First-principles data

compound & space group & functional & remark & alloy formation enthalpy from the F-43m parent compounds GaSb and AlSb [meV per atom] \\
\hline
AlGaSb2 & P-4m2 & SCAN & doubtful: it includes the strain energy of another functional's geometry & 4.196 \\